First-principles data

compound, system, method, remark, ²⁷Al isotropic hyperfine coupling constant [MHz], ²⁷Al anisotropic hyperfine constant b (A∥ = a + 2b) [MHz]
aluminum nitride, "Tc substitutional on Al (Tc_Al), charge -1, spin 5/2, about C3v symmetry, nucleus: Al with 4 N at 1.84 to 1.90 Å, 3.15 Å from the atom with the most spin, mean of 3 alike", PBEsol on HSE06 geometries, the isotropic part lacks core polarization, 4.88, 0.56
corundum (alumina), "interstitial Ru atom (Ru_i), charge -1, spin 1/2, about C1 symmetry, nucleus: Al with 6 O at 1.86 to 2.05 Å, 2.88 Å from the atom with the most spin", HSE06 hybrid DFT, this charge is never the stable one; the isotropic part lacks core polarization, -10.2, 1.31